When Fe₁₂CsSi₁₆O₄₈ (C2) is calculated with r2SCAN+U+rVV10, the crystallographic density Dx is 3.39 g/cm^3 and the energy relative to competing phases is 32 meV per atom.

We ran r2SCAN+rVV10 on Al₃CdPtIrLi₂ (Pmm2) and found that its crystallographic density Dx is 8.55 g/cm^3, its cohesive energy per atom is 4.35 eV per atom and its total density of states (TDOS) at EF is 0.303 per eV per atom.

We ran r2SCAN on In₄B (R-3m) and found that its crystallographic density Dx is 6.58 g/cm^3, its cohesive energy per atom is 3.06 eV per atom and its total density of states (TDOS) at EF is 0.36 per eV per atom.

We ran r2SCAN on Ni₆HfSi (P4/mmm) and found that its crystallographic density Dx is 10.09 g/cm^3, its energy relative to competing phases is 24 meV per atom, its cohesive energy per atom is 5.31 eV per atom and its total density of states (TDOS) at EF is 0.29 per eV per atom.